{"compound": "ScSiO₂N", "space_group": "#185", "method": "r²SCAN", "theoretical direct gap E_g^dir [eV]": 3.99}
{"compound": "scandium oxyfluoride", "space_group": "#11", "method": "HSE06", "theoretical energy band gap [eV]": 6.40}
{"compound": "CuSn2S4", "space_group": "Fd-3m", "method": "r2SCAN+rVV10, for the best-conducting or the mean polarisation", "E_pl of the lowest plasmon mode (best-conducting or average polarization) [eV]": 1.04}
{"compound": "LiTiRhSi", "space_group": "#216", "method": "r²SCAN", "volume per atom [A^3/atom]": 13.1}
{"compound": "CsBaLaTe₇", "space_group": "#63", "method": "r2SCAN, from the optical spectrum", "intraband plasma energy ħω_p [eV]": 6.13}
{"compound": "Ag₃Au₃Ge₁₀P₁₂", "space_group": "#5", "method": "r2SCAN+rVV10", "shear elastic modulus [GPa]": 43, "elastic modulus [GPa]": 111}
{"compound": "GaSiCN", "space_group": "I212121", "method": "r²SCAN", "density [g cm⁻³]": 4.79, "atomisation energy per atom [eV per atom]": 5.47}
{"compound": "β-PbO", "space_group": "Pbcm", "method": "Meep, on r2SCAN with the gap of HSE06", "wire-grid polarisation extinction ratio for 248 nm light [dB]": 52.8, "wire-grid transmission for the passed polarisation at 248 nm [%]": 41}
{"compound": "aluminum metaborate", "space_group": "#176", "method": "HSE06", "theoretical direct gap E_g^dir [eV]": 8.21}
{"compound": "gallium selenide", "space_group": "#58", "system": "(110) slab", "method": "r²SCAN", "VBM depth below vacuum [eV]": 6.12, "observed": "GaSe (phase not stated): ionisation energy 5.4 eV"}
{"compound": "aluminum arsenate", "space_group": "#65", "system": "temperature: 300", "method": "r²SCAN", "lattice thermal conductivity along [001] at 300 K obtained by solving the BTE with r2SCAN force constants [W/mK]": 69.00}
{"compound": "LaPtSi₂", "space_group": "#63", "method": "r²SCAN", "theoretical energy band gap [eV]": 0.00}